Calculated properties

Crystal; Space group; Case; Method; Average distance from Lu to its 15 nearest neighbors [angstrom]
LuHfMnNi2; Pmmn; superlattice with a 2 + 2 repeat; r2SCAN; 3.081